Task: estimate the r2SCAN result for the (3-1-21) surface of HfNb3O6 in No. 148.
Answer: surface formation energy 1.30 J/m^2

Task: estimate the r2SCAN+rVV10 result for the (100) surface of sodium silicide in No. 15.
Answer: semilocal EA 1.83 eV and ionisation potential from a semi-local functional 3.25 eV

Q: What does r2SCAN+U+rVV10 give for K2ScMo2O8F in No. 84?
A: The calculated bandgap is 4.65 eV.

Task: estimate the r2SCAN result for BaW3N6 in No. 189.
Answer: formation enthalpy -0.43 eV/atom

Q: What does r2SCAN give for the (100) surface of B2 nickel beryllide?
A: The surface formation energy is 2.80 J/m^2.

Task: estimate the r2SCAN+U result for K2BaV2(PO4)4 in P-1.
Answer: G-modulus 31 GPa and Young modulus 77 GPa

Task: estimate the r2SCAN result for PrRuGe in No. 129 (remark: 4f moments left out).
Answer: net spin moment 0.00 μ_B/atom

Q: What does r2SCAN+rVV10 give for the (001) surface of AcAsS in No. 62 (remark: about 1.4 eV less on a face of like energy)?
A: The ionisation potential from a semi-local functional is 5.01 eV and the semilocal EA is 4.40 eV.

Task: estimate the r2SCAN result for Ca2Sc5As5S2 in I4/mmm.
Answer: G-modulus 55 GPa and Young modulus 135 GPa

Q: What does r2SCAN+rVV10 give for Mg2HgS3 in Cmc21?
A: The D_calc is 4.08 g/cm3, the decomposition energy (negative if stable) is 53 meV per atom and the cohesive energy per atom is 3.43 eV/atom.

Task: estimate the r2SCAN result for NaCaSbO4 in Pbcn.
Answer: electron self-trapping energy 0.31 eV and energy of the self-trapped electron level below the conduction band edge 2.14 eV

Task: estimate the r2SCAN result for v_Mn[0] in Er2MnN3 in No. 71 (Mn-rich).
Answer: formation energy 4.84 eV

Q: What does r2SCAN+rVV10 give for Pb4HfTi3O16 in P2/c?
A: The calculated bandgap is 1.43 eV.

Q: What does r2SCAN give for the (12-38) surface of Nb5WOs2 in No. 166?
A: The work function φ is 3.92 eV.

Q: What does r2SCAN give for RbLiO2 in P21/m?
A: The volume is 15.1 Å³/atom.

Q: What does r2SCAN+rVV10 give for Rb4Ta5W10N20 in No. 38?
A: The D_calc is 12.03 g/cm3, the decomposition energy (negative if stable) is 35 meV per atom, the cohesive energy per atom is 6.57 eV/atom and the total DOS at the Fermi energy is 0.10 per eV per atom.

Task: estimate the r2SCAN result for the (20-1) surface of Ti4Os5Ge in No. 12.
Answer: work function φ 4.24 eV

Task: estimate the r2SCAN result for AgNiF3 in No. 63.
Answer: net spin moment 0.00 μ_B/atom

Task: estimate the r2SCAN+rVV10 result for Ca2PbSnTe4 in P4/mmm.
Answer: formation enthalpy -1.15 eV/atom

Q: What does r2SCAN+rVV10 give for AgHfIrS4 in Imma?
A: The volume is 19.8 Å³/atom.

Task: estimate the r2SCAN result for Pd3Tl in No. 194.
Answer: bulk modulus K 146 GPa

Q: What does r2SCAN give for Sc11Ti13N22 in C2/m?
A: The D_calc is 4.79 g/cm3, the decomposition energy (negative if stable) is 11 meV per atom, the cohesive energy per atom is 6.58 eV/atom and the total DOS at the Fermi energy is 0.24 per eV per atom.

Q: What does GW (G0W0@HSE06) give for Hg9Cd11Te4S16 in No. 81 (start: HSE06)?
A: The calculated bandgap is 1.27 eV.

Task: estimate the r2SCAN result for the (130) surface of titanium(III) oxide in No. 71.
Answer: work function φ 2.73 eV
As measured, Ti2O3 (R-3c) has a work function of 3.9 eV (single crystal, (10-12) face, UHV cleaved).